First-principles data

| compound | case | theory | remark | result |
|---|---|---|---|---|
| rocksalt indium monotelluride | geometry optimized at the r²SCAN level | PBEsol | without dispersion, so weakly bound layers or chains may lie too far apart | ρ₀ × λ, isotropic constant electron mean free path 11.9 ×10⁻¹⁶ Ω m² |
| Si(100) (2×1) reconstructed surface with every dimer atom capped by one H | reaction Si-H* + PH2(tBu) → Si-PH(tBu)* + H2 (PH2(tBu) = (tert-butyl)phosphine), 1.18 nm² of surface per supercell | optB88-vdW//r2SCAN+rVV10 | not checked against measurements; the gaseous product is hardly bound there | ΔE_rxn (separated reactants → adsorbed products) -0.16 eV |
| slab of Pca2_1 Hf0.5Zr0.5O2(001) in contact on both sides with the Si face of short-circuited CoSi2(001) electrodes | 8 cation planes thick, ordered alloy, fluorite-type CoSi2 strained to fit the film, abrupt single-domain model, polarization counted from cubic fluorite, at the interface that the polarization points toward | r2SCAN+rVV10 | not checked against measurements; the electrode is strained by up to 5.1% | number of contacts per unit area between film O and electrode Si atoms 7.6 per nm²; min. contact length (film O to electrode Si) 1.73 angstrom; mean contact distance d(O_film–Si_electrode) 1.73 angstrom; number of contacts per unit area between film Hf and electrode Si atoms 15.1 per nm²; min. contact length (film Hf to electrode Si) 2.82 angstrom; mean contact distance d(Hf_film–Si_electrode) 2.96 angstrom |
| pair of neutral He and Y atoms in vacuum | lowest-energy electronic solution found, vs. two non-interacting atoms | scalar-relativistic CCSD(T) | not checked against measurements | E_int at R = 2.2 Å 0.447 eV; E_int at R = 2.4 Å 0.333 eV; E_int at R = 2.6 Å 0.253 eV; E_int at R = 2.8 Å 0.188 eV; E_int at R = 3 Å 0.136 eV; E_int at R = 3.25 Å 0.088 eV |